Computed values

According to transition-state theory on r2SCAN+rVV10, the reaction MoCp2H2 → MoH(C5H5)2* + H* (MoCp2H2 = bis(cyclopentadienyl)dihydridomolybdenum) at a full inhibitor layer of acetylacetone (enol) (bound by Hacac → C5H7O2* + ½ H2; 2.7 per nm²) on clean (110) surface of tungsten (1.48 nm² cell, gas at 10 Pa) (remark: not checked against measurements; a higher saddle may lie on the way; assumes that the H is carried off; from a constrained structure, not a true saddle; other bonds change too; the inhibitors move aside, over an unknown barrier; the top may be a constrained point on the way into the layer; with estimated vibrations) has a log10 of the net rate per site in s⁻¹, ignoring competing reactions (150 °C) of -27.1, a log10 of the net rate per site in s⁻¹, ignoring competing reactions (250 °C) of -22.2 and a log10 of the net rate per site in s⁻¹, ignoring competing reactions (350 °C) of -18.8.
According to r2SCAN + harmonic transition-state theory, interstitial bromine (Br_i) diffusion in cubic Mo [Im-3m] (under 1 bar of Br2, as if the solution stayed dilute and no compound formed) (remark: not checked against measurements; the small cell strains the interstitial, raising its energy; the small cell strains the saddle, raising its energy; rough, as the barrier is comparable to kT) has a log10 of the permeability in atoms/(m s) (100 °C) of -100.7, a log10 of the permeability in atoms/(m s) (400 °C) of -48.3 and a log10 of the permeability in atoms/(m s) (800 °C) of -24.0.
At the CCSD(T)//ωB97X-D3(BJ) level, the gas-phase dissociative ionization e⁻ + Os(OH)2 → Os(OH)⁺ + OH + 2 e⁻ (remark: not checked against measurements; a ground state's spin is unsure) shows a thermochemical threshold energy at 0 K of 12.70 eV.
According to DD-RSH-CAM, titanium on the germanium site in quartz-type GeO2 (remark: this charge state isn't settled) has a distance from the Ti atom to its nearest neighbour, O (charge +4) of 1.71 Å, a displacement of the Ti atom from the lattice site (charge +4) of 2.13 Å, a distance from the Ti atom to its nearest neighbour, O (charge 0) of 1.78 Å and a displacement of the Ti atom from the lattice site (charge 0) of 0.05 Å.
According to r²SCAN, an In atom (bonded to 5 O at 2.09 to 2.21 Å) in a-In–Ga–Zn–O with cation ratio In:Ga:Zn = 2:1:1 (defect-free, quenched sample 7) (remark: such values missed their lab check, which had only other elements; a learned potential made the glass; the sign means little, as η is near 1) has a quadrupole coupling C_Q of ¹¹⁵In of 92 MHz and a field-gradient asymmetry η of 0.99.
At the LAK + Landauer transport level, the fcc Ir(111) / 2 atomic planes of bcc W(110) / fcc Ir(111) junction (listed from the bottom up, matched at 15:14:15 surface cells, strained by up to 1.8%, each crystal's close-packed rows turned from the last one's by 11° then 11°, the two leads twinned) (remark: the same calculation in r2SCAN missed its lab check on sharp joins of pure metals; an idealized interface) shows a specific resistance of 1.57 fΩ m², a mean electron reflection probability of 74.4 % and a Landauer conductance per area of 0.4726 ×10¹⁵ S/m².
At the a collision-limit estimate on PBE0-D3(BJ) level, the gas-phase reaction WCl6 → WCl5 + Cl (remark: not checked against measurements; spin-orbit coupling is treated only roughly) shows a log10 of an upper bound on the high-pressure rate constant in s⁻¹ (200 °C) of -5.5, a log10 of an upper bound on the high-pressure rate constant in s⁻¹ (300 °C) of -1.5 and a log10 of an upper bound on the high-pressure rate constant in s⁻¹ (400 °C) of 1.4.
At the r2SCAN with half a core hole level, an O atom (neighbours Ga at 1.96 Å (which has 5 O), In at 2.07 Å (5 O), In at 2.12 Å (6 O); 3.97 Å from the defect) at an O vacancy (charge 0; the missing O was bonded to 2 Ga and 1 Zn; nearest metals Zn at 1.6 Å, Ga at 1.6 Å, Ga at 1.6 Å, Ga at 3.1 Å and Ga at 3.3 Å) in amorphous In-Ga-Zn oxide (In:Ga:Zn = 1:2:1) (remark: such values missed their lab check; a learned potential made the glass) shows a shift of the onset of the O K-edge absorption (relative to the same atom without the defect) of -0.60 eV and a shift of the centroid of the O K-edge absorption (relative to the same atom without the defect) of -0.15 eV.